First-principles data

Calculations on tetragonal (P42/nmc) Hf₀.₇₅Zr₀.₂₅O₂ with uncompensated O vacancies on 3.12% of the O sites (relaxed lattice parameters and positions (zero stress), one Hf₂₄Zr₈O₆₂ SQS, no configurational averaging) with HSE06 on r2SCAN+rVV10 geometries (remark: not checked against measurements) yield a highest filled level relative to the polar Pca21 phase's (aligned at the anions) of 0.41 eV and a lowest empty level relative to the polar Pca21 phase's (aligned at the anions) of -0.07 eV. With HSE06 on r2SCAN+rVV10 geometries, we obtain for Be-doped monoclinic ZrO₂ (P21/c) with Be on 6.25% of cation sites and charge-compensating vacancies on 3.12% of O sites (relaxed lattice parameters and positions (zero stress), one Zr₃₀Be₂O₆₂ SQS, no configurational averaging) (remark: not checked against measurements) a highest filled level relative to the polar Pca21 phase's (aligned at the anions) of 0.04 eV and a lowest empty level relative to the polar Pca21 phase's (aligned at the anions) of 0.14 eV. Calculations on the P21/c monoclinic phase of HfO₂ with Te dopants occupying 6.25% of cation sites (relaxed lattice parameters and positions (zero stress), one Hf₃₀Te₂O₆₄ SQS, no configurational averaging) with HSE06 on r2SCAN+rVV10 geometries (remark: not checked against measurements) yield a highest filled level relative to the polar Pca21 phase's (aligned at the anions) of -0.10 eV and a lowest empty level relative to the polar Pca21 phase's (aligned at the anions) of -0.24 eV. Calculations on P21/c ZrO₂ co-doped with 6.25% La and 6.25% Ga on the cation sublattice, charge-compensated by vacancies on 3.12% of O sites (relaxed lattice parameters and positions (zero stress), one Zr₂₈La₂Ga₂O₆₂ SQS, no configurational averaging) with HSE06 on r2SCAN+rVV10 geometries (remark: not checked against measurements; the polar phase is strongly distorted) yield a highest filled level relative to the polar Pca21 phase's (aligned at the anions) of -0.11 eV and a lowest empty level relative to the polar Pca21 phase's (aligned at the anions) of 0.12 eV. With HSE06 on r2SCAN+rVV10 geometries, we obtain for Pbca Hf₀.₅Zr₀.₅O₂ with 6.25% Y cation-site substitution, 1.56% compensating O-site vacancies and 3.12% uncompensated O-site vacancies (relaxed lattice parameters and positions (zero stress), one Hf₁₅Zr₁₅Y₂O₆₁ SQS, no configurational averaging) (remark: not checked against measurements) a highest filled level relative to the polar Pca21 phase's (aligned at the anions) of 0.26 eV and a lowest empty level relative to the polar Pca21 phase's (aligned at the anions) of -0.32 eV. Calculations on antipolar orthorhombic (Pbca) Hf0.5Zr0.5O2 with La on 3.12% of the cation sites, Ga on 3.12% of the cation sites and compensating vacancies on 1.56% of the O sites (stress-free, one quasi-random Hf15Zr15LaGaO63 cell) with HSE06 on r2SCAN+rVV10 geometries (remark: not checked against measurements) yield a highest filled level relative to the polar Pca21 phase's (aligned at the anions) of -0.07 eV and a lowest empty level relative to the polar Pca21 phase's (aligned at the anions) of 0.22 eV. With HSE06 on r2SCAN+rVV10 geometries, we obtain for Mg-doped monoclinic HfO₂ (P21/c) with Mg on 9.38% of cation sites and charge-compensating vacancies on 4.69% of O sites (relaxed lattice parameters and positions (zero stress), one Hf₂₉Mg₃O₆₁ SQS, no configurational averaging) (remark: not checked against measurements) a highest filled level relative to the polar Pca21 phase's (aligned at the anions) of -0.15 eV and a lowest empty level relative to the polar Pca21 phase's (aligned at the anions) of -0.06 eV. Calculations on non-polar orthorhombic (Pbcn) HfO2 with Ti on 3.12% of the cation sites (stress-free, one quasi-random Hf31TiO64 cell) with HSE06 on r2SCAN+rVV10 geometries (remark: not checked against measurements) yield a highest filled level relative to the polar Pca21 phase's (aligned at the anions) of -0.39 eV and a lowest empty level relative to the polar Pca21 phase's (aligned at the anions) of 0.23 eV. With HSE06 on r2SCAN+rVV10 geometries, we obtain for antipolar orthorhombic Pbca ZrO₂ with a chromium cation fraction of 12.5% and a compensating oxygen-vacancy concentration of 3.12% of O sites (relaxed lattice parameters and positions (zero stress), one Zr₂₈Cr₄O₆₂ SQS, no configurational averaging) (remark: not checked against measurements) a highest filled level relative to the polar Pca21 phase's (aligned at the anions) of -0.20 eV and a lowest empty level relative to the polar Pca21 phase's (aligned at the anions) of 0.18 eV. Calculations on Mn-doped tetragonal (P42/nmc) HfO₂ with Mn on 3.12% of cation sites and compensating vacancies on 1.56% of O sites (relaxed lattice parameters and positions (zero stress), one Hf₃₁MnO₆₃ SQS, no configurational averaging) with HSE06 on r2SCAN+rVV10 geometries (remark: not checked against measurements) yield a highest filled level relative to the polar Pca21 phase's (aligned at the anions) of -0.21 eV and a lowest empty level relative to the polar Pca21 phase's (aligned at the anions) of 0.58 eV. Calculations on antipolar orthorhombic (Pbca) Hf0.5Zr0.5O2 with Y on 6.25% of the cation sites, Ti on 3.12% of the cation sites and compensating vacancies on 1.56% of the O sites (stress-free, one quasi-random Zr15Hf14Y2TiO63 cell) with HSE06 on r2SCAN+rVV10 geometries (remark: not checked against measurements) yield a highest filled level relative to the polar Pca21 phase's (aligned at the anions) of -0.15 eV and a lowest empty level relative to the polar Pca21 phase's (aligned at the anions) of 0.35 eV. With HSE06 on r2SCAN+rVV10 geometries, we obtain for ZrO₂ + 3.12 at.% Ce (cation basis), orthorhombic Pbca, antipolar (relaxed lattice parameters and positions (zero stress), one Zr₃₁CeO₆₄ SQS, no configurational averaging) (remark: not checked against measurements) a highest filled level relative to the polar Pca21 phase's (aligned at the anions) of -0.13 eV and a lowest empty level relative to the polar Pca21 phase's (aligned at the anions) of -0.01 eV. With HSE06 on r2SCAN+rVV10 geometries, we obtain for the P21/c monoclinic phase of HfO₂ with Ti dopants occupying 18.8% of cation sites (relaxed lattice parameters and positions (zero stress), one Hf₂₆Ti₆O₆₄ SQS, no configurational averaging) (remark: not checked against measurements) a highest filled level relative to the polar Pca21 phase's (aligned at the anions) of 0.06 eV and a lowest empty level relative to the polar Pca21 phase's (aligned at the anions) of 0.21 eV. Calculations on yttrium-doped monoclinic ZrO₂ (P21/c) with a dopant cation fraction of 6.25%, compensating oxygen vacancies at a site fraction of 1.56% and the dopants filling neighboring cation planes one by one along the polar phase's c direction (Zr₃₀Y₂O₆₃ supercell, zero stress) with HSE06 on r2SCAN+rVV10 geometries (remark: not checked against measurements) yield a highest filled level relative to the polar Pca21 phase's (aligned at the anions) of -0.02 eV and a lowest empty level relative to the polar Pca21 phase's (aligned at the anions) of -0.04 eV. With HSE06 on r2SCAN+rVV10 geometries, we obtain for antipolar Hf₀.₅Zr₀.₅O₂, orthorhombic, SG 61 (Pbca) (relaxed lattice parameters and positions (zero stress), one Hf₁₆Zr₁₆O₆₄ SQS, no configurational averaging) (remark: not checked against measurements) a highest filled level relative to the polar Pca21 phase's (aligned at the anions) of -0.13 eV and a lowest empty level relative to the polar Pca21 phase's (aligned at the anions) of -0.18 eV. Calculations on tetragonal (P42/nmc) ZrO2 with Ba on 6.25% of the cation sites and compensating vacancies on 3.12% of the O sites (stress-free, one quasi-random Zr30Ba2O62 cell) with HSE06 on r2SCAN+rVV10 geometries (remark: not checked against measurements; the tetragonal cell is distorted, and is tetragonal only on average) yield a highest filled level relative to the polar Pca21 phase's (aligned at the anions) of 0.08 eV and a lowest empty level relative to the polar Pca21 phase's (aligned at the anions) of 0.19 eV. Calculations on non-polar orthorhombic (Pbcn) HfO2 with Al on 12.5% of the cation sites and Ta on 12.5% of the cation sites (stress-free, one quasi-random Hf24Al4Ta4O64 cell) with HSE06 on r2SCAN+rVV10 geometries (remark: not checked against measurements) yield a highest filled level relative to the polar Pca21 phase's (aligned at the anions) of -0.22 eV and a lowest empty level relative to the polar Pca21 phase's (aligned at the anions) of -0.12 eV. With HSE06 on r2SCAN+rVV10 geometries, we obtain for antipolar orthorhombic (Pbca) Hf0.25Zr0.75O2 (stress-free, one quasi-random Zr24Hf8O64 cell) (remark: not checked against measurements) a highest filled level relative to the polar Pca21 phase's (aligned at the anions) of -0.13 eV and a lowest empty level relative to the polar Pca21 phase's (aligned at the anions) of -0.19 eV. With HSE06 on r2SCAN+rVV10 geometries, we obtain for the nonpolar orthorhombic Pbcn polymorph of HfO₂ at an Mn cation fraction of 6.25% and a compensating O-vacancy site fraction of 3.12% (relaxed lattice parameters and positions (zero stress), one Hf₃₀Mn₂O₆₂ SQS, no configurational averaging) (remark: not checked against measurements) a highest filled level relative to the polar Pca21 phase's (aligned at the anions) of 0.15 eV and a lowest empty level relative to the polar Pca21 phase's (aligned at the anions) of -0.03 eV. With HSE06 on r2SCAN+rVV10 geometries, we obtain for antipolar orthorhombic Pbca Hf₀.₅Zr₀.₅O₂ with an iron cation fraction of 6.25% and a compensating oxygen-vacancy concentration of 1.56% of O sites (relaxed lattice parameters and positions (zero stress), one Hf₁₅Zr₁₅Fe₂O₆₃ SQS, no configurational averaging) (remark: not checked against measurements) a highest filled level relative to the polar Pca21 phase's (aligned at the anions) of -0.08 eV and a lowest empty level relative to the polar Pca21 phase's (aligned at the anions) of -0.05 eV. Calculations on P21/c Hf₀.₅Zr₀.₅O₂ co-doped with 6.25% Y and 3.12% Ge on the cation sublattice, charge-compensated by vacancies on 1.56% of O sites (relaxed lattice parameters and positions (zero stress), one Zr₁₅Hf₁₄Y₂GeO₆₃ SQS, no configurational averaging) with HSE06 on r2SCAN+rVV10 geometries (remark: not checked against measurements) yield a highest filled level relative to the polar Pca21 phase's (aligned at the anions) of 0.01 eV and a lowest empty level relative to the polar Pca21 phase's (aligned at the anions) of 0.14 eV. With HSE06 on r2SCAN+rVV10 geometries, we obtain for monoclinic (P21/c) HfO2 with C on 3.12% of the cation sites (stress-free, one quasi-random Hf31CO64 cell) (remark: not checked against measurements) a highest filled level relative to the polar Pca21 phase's (aligned at the anions) of 0.00 eV and a lowest empty level relative to the polar Pca21 phase's (aligned at the anions) of 0.07 eV. Calculations on Sn-doped t-ZrO₂ (P42/nmc) with 3.12% cation substitution and 3.12% of O sites vacant, the vacancies left uncompensated (relaxed lattice parameters and positions (zero stress), one Zr₃₁SnO₆₂ SQS, no configurational averaging) with HSE06 on r2SCAN+rVV10 geometries (remark: not checked against measurements) yield a highest filled level relative to the polar Pca21 phase's (aligned at the anions) of 0.34 eV and a lowest empty level relative to the polar Pca21 phase's (aligned at the anions) of 0.38 eV. Calculations on Al-doped tetragonal (P42/nmc) ZrO₂ with Al on 12.5% of cation sites and compensating vacancies on 3.12% of O sites (relaxed lattice parameters and positions (zero stress), one Zr₂₈Al₄O₆₂ SQS, no configurational averaging) with HSE06 on r2SCAN+rVV10 geometries (remark: not checked against measurements; the polar phase is strongly distorted; the tetragonal cell is distorted, and is tetragonal only on average) yield a highest filled level relative to the polar Pca21 phase's (aligned at the anions) of -0.05 eV and a lowest empty level relative to the polar Pca21 phase's (aligned at the anions) of -0.03 eV. Calculations on Gd-doped monoclinic HfO₂ (P21/c) with Gd on 12.5% of cation sites and charge-compensating vacancies on 3.12% of O sites (relaxed lattice parameters and positions (zero stress), one Hf₂₈Gd₄O₆₂ SQS, no configurational averaging) with HSE06 on r2SCAN+rVV10 geometries (remark: not checked against measurements; 4f levels left out) yield a highest filled level relative to the polar Pca21 phase's (aligned at the anions) of -0.01 eV and a lowest empty level relative to the polar Pca21 phase's (aligned at the anions) of -0.07 eV. With HSE06 on r2SCAN+rVV10 geometries, we obtain for B-doped tetragonal (P42/nmc) Hf₀.₅Zr₀.₅O₂ with B on 6.25% of cation sites and compensating vacancies on 1.56% of O sites (relaxed lattice parameters and positions (zero stress), one Hf₁₅Zr₁₅B₂O₆₃ SQS, no configurational averaging) (remark: not checked against measurements; the tetragonal cell is distorted, and is tetragonal only on average) a highest filled level relative to the polar Pca21 phase's (aligned at the anions) of 0.03 eV and a lowest empty level relative to the polar Pca21 phase's (aligned at the anions) of 0.25 eV. With HSE06 on r2SCAN+rVV10 geometries, we obtain for antipolar orthorhombic (Pbca) Hf₀.₅Zr₀.₅O₂ co-doped with 3.12 cat.% Gd and 3.12 cat.% Ta (relaxed lattice parameters and positions (zero stress), one Hf₁₅Zr₁₅GdTaO₆₄ SQS, no configurational averaging) (remark: not checked against measurements; 4f levels left out) a highest filled level relative to the polar Pca21 phase's (aligned at the anions) of -0.13 eV and a lowest empty level relative to the polar Pca21 phase's (aligned at the anions) of -0.09 eV. With HSE06 on r2SCAN+rVV10 geometries, we obtain for antipolar orthorhombic HfO₂ (space group Pbca) in which gadolinium and scandium substitute for 6.25% and 6.25% of the cations, respectively, and 3.12% of the oxygen sites are left empty to compensate (relaxed lattice parameters and positions (zero stress), one Hf₂₈Gd₂Sc₂O₆₂ SQS, no configurational averaging) (remark: not checked against measurements; 4f levels left out) a highest filled level relative to the polar Pca21 phase's (aligned at the anions) of -0.11 eV and a lowest empty level relative to the polar Pca21 phase's (aligned at the anions) of 0.34 eV. Calculations on antipolar orthorhombic (Pbca) Hf0.5Zr0.5O2 with Ti on 3.12% of the cation sites (stress-free, one quasi-random Zr16Hf15TiO64 cell) with HSE06 on r2SCAN+rVV10 geometries (remark: not checked against measurements) yield a highest filled level relative to the polar Pca21 phase's (aligned at the anions) of -0.12 eV and a lowest empty level relative to the polar Pca21 phase's (aligned at the anions) of -0.05 eV. With HSE06 on r2SCAN+rVV10 geometries, we obtain for non-polar orthorhombic (Pbcn) HfO2 with Zr on 25% of the cation sites, with the dopants filling adjacent cation planes in turn, normal to the polar phase's b axis (Hf₂₄Zr₈O₆₄ supercell, zero stress) (remark: not checked against measurements) a highest filled level relative to the polar Pca21 phase's (aligned at the anions) of -0.42 eV and a lowest empty level relative to the polar Pca21 phase's (aligned at the anions) of 0.16 eV. With HSE06 on r2SCAN+rVV10 geometries, we obtain for tetragonal (P42/nmc) ZrO2 with Y on 6.25% of the cation sites, Ti on 3.12% of the cation sites and compensating vacancies on 1.56% of the O sites (stress-free, one quasi-random Zr29Y2TiO63 cell) (remark: not checked against measurements) a highest filled level relative to the polar Pca21 phase's (aligned at the anions) of -0.15 eV and a lowest empty level relative to the polar Pca21 phase's (aligned at the anions) of 0.79 eV. With HSE06 on r2SCAN+rVV10 geometries, we obtain for antipolar orthorhombic (Pbca) ZrO2 with Ta on 12.5% of the cation sites and N on 6.25% of the anion sites (stress-free, one quasi-random Zr28Ta4O60N4 cell) (remark: not checked against measurements) a highest filled level relative to the polar Pca21 phase's (aligned at the anions) of 0.17 eV and a lowest empty level relative to the polar Pca21 phase's (aligned at the anions) of -0.15 eV.